Calculated properties

Formula & Space group & Functional & Remark & Incompressibility [GPa] \\
\hline
Sc3Cu2Al & P4/mmm & PET-OMat-S (machine-learned potential) & - & 83 \\
Sc3Pd2Cu & #123 & SevenNet-l3i5 (machine-learned potential) & - & 105 \\
RuPt8 & #139 & PET-OMAD-S (machine-learned potential) & - & 277 \\
ordered In0.5Al0.5Bi & #122 & PBEsol & - & 39 \\
Re3CdGe2 & #191 & HSE06 & - & 204 \\
ordered Hf1.5Ti0.5IrAl8 & #107 & PET-OMat-S (machine-learned potential) & - & 114 \\
W7Mo5 & #12 & PBEsol & - & 306 \\
K2AgSb & #63 & HSE06 & - & 18 \\
BaSrCoVO6 & #216 & r2SCAN & - & 185 \\
chalcopyrite silver aluminum sulfide & - & PBEsol+D3 & - & 80 \\
ordered CsNaSe0.5Te0.5 & #99 & PBEsol & - & 18 \\
ordered AlP0.5As0.5 & #123 & MACE-MPA-0 (machine-learned potential) & - & 97 \\
ordered LaCuAl0.5Ga2.5 & #38 & PBEsol & - & 88 \\
BaAg4Zn4 & #87 & PBEsol & - & 70 \\
CsReCl6 & #148 & PBEsol & - & 11 \\
Ir4CoRu4 & #44 & PET-OMat-S (machine-learned potential) & - & 299 \\
ordered InAs0.375Sb0.625 & #2 & PET-OMAD-S (machine-learned potential) & - & 55 \\
TiMn2Ga5 & #139 & MACE-MPA-0 (machine-learned potential) & - & 107 \\
Co2PdNi & #156 & MACE-MPA-0 (machine-learned potential) & - & 187 \\
FeCo2Al8 & #71 & MACE-MPA-0 (machine-learned potential) & not the ground state & 127 \\
Rb2PdH2 & #139 & PET-OMat-S (machine-learned potential) & - & 14 \\
Mg3V2O8 & R-3m & HSE06 & - & 124 \\
ordered Ta0.75Nb0.25Mo & #229 & r2SCAN & - & 238 \\
AsNbO4 & #2 & rVV10 & - & 54 \\
Ti2Co3Ir2Pt & C2/m & MACE-MPA-0 (machine-learned potential) & - & 238 \\
Sc5Ti3As8 & #8 & PET-MAD-S 1.6 (machine-learned potential) & - & 91 \\
K2AgAuTe2 & #187 & MACE-MPA-0 (machine-learned potential) & - & 23 \\
Mg6STe3Se2 & #12 & N12 & - & 54 \\
ordered V2Al2.5Ga0.5 & #2 & PET-MAD-S 1.6 (machine-learned potential) & - & 132 \\
Ni6Co5Al & #71 & MACE-MPA-0 (machine-learned potential) & - & 199 \\
ordered Ba0.5Sr0.5Ta0.5Nb0.5O3 & #216 & PBEsol & - & 188 \\
ordered Cd0.2Hg0.6Zn0.2Te & #160 & Stillinger-Weber (force field) & - & 45 \\